| compound | symmetry | case | theory | remark | result |
|---|---|---|---|---|---|
| diamond cubic Si | Fd-3m | Ag on Si's site next to interstitial H, net spin 1 μB at charge +1 and 2 μB at charge 0 | HISS | the spin is unsure | offset ΔQ of the potential energy curve minima for charge states +1 and 0 2.18 amu^½ Å; largest atomic displacement between the +1 and 0 charge states 0.16 Å |
| monoclinic hafnium(IV) oxide | - | Si substitutional on Hf, total magnetization (μB): 1 for q = -1, 0 for q = -2 | HISS | - | offset ΔQ of the potential energy curve minima for charge states -1 and -2 1.98 amu^½ Å; largest atomic displacement between the -1 and -2 charge states 0.13 Å |